First-principles data

La2CuGaSe5 [Cmc21, no. 36], Ga-on-La antisite, site at 0 0.12 0, multiplicity 4, Wyckoff letter a by r2SCAN+rVV10 with HSE06 band edges (remark: further charges may be stable) -> zero phonon line (hole capture at charge -1) 1.07 eV, relaxation energy (hole capture at charge -1) 0.66 eV, mean phonon energy (hole capture at charge -1) 13 meV, lower bound on the Huang Rhys factor (hole capture at charge -1) 50.4, classical barrier to nonradiative capture (hole capture at charge -1) 0.06 eV
InAlN2 [I-42d, no. 122], N vacancy by r2SCAN with HSE06 band edges (remark: further charges may be stable) -> zero phonon line (electron capture at charge +2) 1.95 eV, relaxation energy (electron capture at charge +2) 0.65 eV, mean phonon energy (electron capture at charge +2) 40 meV, lower bound on the Huang Rhys factor (electron capture at charge +2) 16.2, classical barrier to nonradiative capture (electron capture at charge +2) 0.64 eV, emission peak if radiative (electron capture at charge +2) 1.29 eV
AgAlO2 [Pna21, no. 33], Mn incorporated on the Al sublattice by r2SCAN with HSE06 band edges (remark: further charges may be stable) -> zero phonon line (hole capture at charge 0) 1.54 eV, relaxation energy (hole capture at charge 0) 0.70 eV, mean phonon energy (hole capture at charge 0) 57 meV, lower bound on the Huang Rhys factor (hole capture at charge 0) 12.3, classical barrier to nonradiative capture (hole capture at charge 0) 0.26 eV, emission peak if radiative (hole capture at charge 0) 0.85 eV
LiBaAs [P-6m2], interstitial Li by r2SCAN+rVV10 with HSE06 band edges (remark: further charges may be stable) -> zero phonon line (hole capture at charge 0) 0.91 eV, relaxation energy (hole capture at charge 0) 0.24 eV, mean phonon energy (hole capture at charge 0) 33 meV, lower bound on the Huang Rhys factor (hole capture at charge 0) 7.2, classical barrier to nonradiative capture (hole capture at charge 0) 0.47 eV, emission peak if radiative (hole capture at charge 0) 0.67 eV
La4SiO8 [Pnma], Zr on La's site, site 4c at 0.01 0.25 0.01 by r2SCAN with HSE06 band edges -> zero phonon line (hole capture at charge 0) 4.68 eV, relaxation energy (hole capture at charge 0) 0.95 eV, mean phonon energy (hole capture at charge 0) 53 meV, lower bound on the Huang Rhys factor (hole capture at charge 0) 17.9, classical barrier to nonradiative capture (hole capture at charge 0) 3.64 eV, emission peak if radiative (hole capture at charge 0) 3.72 eV
CaSc2S4 [Pnma, no. 62], Sc-on-Ca antisite by r2SCAN with HSE06 band edges -> zero phonon line (hole capture at charge 0) 1.94 eV, relaxation energy (hole capture at charge 0) 0.22 eV, emission peak if radiative (hole capture at charge 0) 1.72 eV, emission width at 300 K (hole capture at charge 0) 0.25 eV
Ga2GeTe [I-42d], F on Te's site by r2SCAN+rVV10 with HSE06 band edges -> zero phonon line (hole capture at charge 0) 0.71 eV, relaxation energy (hole capture at charge 0) 0.38 eV, mean phonon energy (hole capture at charge 0) 14 meV, lower bound on the Huang Rhys factor (hole capture at charge 0) 27.1, classical barrier to nonradiative capture (hole capture at charge 0) 0.07 eV
Ag2GaAlTe4 [I-4, no. 82], Ag-on-Ga antisite by r2SCAN+rVV10 with HSE06 band edges (remark: further charges may be stable) -> zero phonon line (hole capture at charge -2) 0.87 eV, relaxation energy (hole capture at charge -2) 0.06 eV, emission peak if radiative (hole capture at charge -2) 0.80 eV, emission width at 300 K (hole capture at charge -2) 0.13 eV